Computed values

When Li2ZnSnSe4 (I-4) ((001) plane strained biaxially by +1%) is calculated with GGA-PBE, the hole conductivity effective mass (directional harmonic mean) is 0.432 mₑ, the energy relative to the unstrained structure is 0.474 meV atom⁻¹ and the mean in-plane stress (negative in compression) is 0.330 GPa.
We ran r²SCAN on Ba2TiPbO6 (Amm2) (remark: doubtful) and found that its hole conductivity effective mass (directional harmonic mean) is 0.575 mₑ.
When ordered Mg0.25Hg0.75S (Pm) is calculated with r²SCAN, the hole conductivity effective mass (directional harmonic mean) is 0.202 mₑ.
When PbZnTe2 (P63mc) is calculated with LDA, the hole conductivity effective mass (directional harmonic mean) is 0.808 mₑ.
When K2Sn2Se5 (C2/c) (at p = 1.5 GPa) is calculated with LDA (remark: doubtful), the hole conductivity effective mass (directional harmonic mean) is 0.751 mₑ.
When B1 MgO (under uniaxial strain of +1.5% in the [110] direction, other dimensions fixed) is calculated with PBE+D3(BJ), the hole conductivity effective mass (directional harmonic mean) is 0.857 mₑ, the energy relative to the unstrained structure is 1.924 meV atom⁻¹ and the axial stress under uniaxial loading (tensile positive) is 4.894 GPa.
When CaAl2ZrO6 (I-42m) is calculated with GGA-PBE, the hole conductivity effective mass (directional harmonic mean) is 1.045 mₑ.
When 2H-WTe2 (P63/mmc) ((0001) plane strained biaxially by +1.5%) is calculated with GGA-PBE, the hole conductivity effective mass (directional harmonic mean) is 1.135 mₑ.